Calculated properties

AlBrClI in P1, no. 1
functional: r²SCAN+D4
remark: doubtful: it includes the strain energy of another functional's geometry
energy of mixing from AlClBr2 and AlClI2 in the P1 structure: 8.752 meV/atom

Al<sub>2</sub>BrCl<sub>2</sub>I<sub>3</sub> in P1, no. 1
functional: PBEsol+D3
remark: doubtful: it includes the strain energy of another functional's geometry
energy of mixing from AlClBr2 and AlClI2 in the P1 structure: 8.960 meV/atom